Crystal, Symmetry, System, Functional, Remark, Result
Al2CaS4, Fddd, calculated at 600 K, r2SCAN, -, median speed (heat carriers along the best direction) 2.4 km/s; median lifetime (heat carriers along the best direction) 2.8 ps
dolomite-type CaSnB2O6, -, calculated at 300 K, r2SCAN, -, lattice thermal conductivity (a) 13 W/(m K); lattice thermal conductivity (b) 13 W/(m K); lattice thermal conductivity (c) 7.7 W/(m K)
Y3LaO6, C2, -, r2SCAN, -, rms displacement along one axis at 0 K (La) 0.032 Å; rms displacement along one axis at 0 K (Y) 0.035 Å; rms displacement along one axis at 0 K (O) 0.056 Å
Sn2CuSr, Cmcm, -, r2SCAN, -, rms displacement along one axis at 298 K (Sr) 0.107 Å; rms displacement along one axis at 298 K (Cu) 0.112 Å; rms displacement along one axis at 298 K (Sn) 0.105 Å
KSbF4, Pmmn, -, r2SCAN, -, electron Frohlich coupling 15.8; hole Frohlich coupling 15.2; mean longitudinal polar phonon 40 meV
Al4CaO7, C2/c, hole transport, HSE06 with spin–orbit coupling, "The holes are so heavy that they may hop rather than move in bands, which the calculation assumes", highest power factor over relaxation time (300 K) 12 ×10¹⁰ W/(m K² s); highest power factor over relaxation time (600 K) 12 ×10¹⁰ W/(m K² s); highest power factor over relaxation time (900 K) 11 ×10¹⁰ W/(m K² s)
InBa2O3F, P4/nmm, -, r2SCAN, -, highest mode slope 11.8 cm-1/GPa; highest mode Gruneisen parameter 1.82; least Gruneisen parameter of modes from 50 cm-1 0.42; bulk modulus 90 GPa
Sr2GeSe2S2, Ama2, holes, HSE06 with spin–orbit coupling, -, Seebeck coefficient at 600 K (doping 1e+18 per cm³) 693 μV/K; Seebeck coefficient at 600 K (doping 1e+19 per cm³) 495 μV/K; Seebeck coefficient at 600 K (doping 1e+20 per cm³) 301 μV/K; Seebeck coefficient at 600 K (doping 1e+21 per cm³) 123 μV/K
Sc2Ba3O5S, P4/mmm, CB electrons, r²SCAN with spin–orbit coupling, -, "highest power factor over relaxation time (with a coefficient of at least 100 microvolt per K, 300 K) 3.8 ×10¹⁰ W/(m K² s)"
SrMoF5, C2/c, -, r²SCAN+U, -, net moment 0.00 μB/atom
PbCa2, Pnma, -, r2SCAN, -, highest polar longitudinal frequency 190 cm-1
MoZnO4, P2/c, -, HSE06, -, electronic permittivity 4.94; refractive index 2.22; birefringence 0.199; reflectance below the gap 0.144; electronic polarisability 8.86 Å³ per formula unit
Re2SbO6, C2/c, CB electrons, HSE06 with spin–orbit coupling, -, highest power factor over relaxation time (300 K) 0.21 ×10¹⁰ W/(m K² s); highest power factor over relaxation time (600 K) 0.50 ×10¹⁰ W/(m K² s); highest power factor over relaxation time (900 K) 0.32 ×10¹⁰ W/(m K² s)
BaMg2FeH8, P-3m1, -, r2SCAN, -, electronic permittivity 4.20; ionic permittivity 7.76; refractive index 2.05; birefringence 0.028; reflectance below the gap 0.118; electronic polarisability 15.1 Å³ per formula unit
K2Se3, Cmc21, -, r2SCAN, -, powder d 227 pm/V; largest d with pump and harmonic polarised alike 380 pm/V; Miller ratio 2.102 pm/V
YMn2Si2, I4/mmm, -, PBEsol, -, "plasma energy (carriers by spin, each) 2.1 eV; states at Fermi level (carriers by spin, each) 0.24 per eV per atom; electron phonon coupling lambda (carriers by spin, each) 0.24; transport electron phonon coupling (carriers by spin, each) 0.25"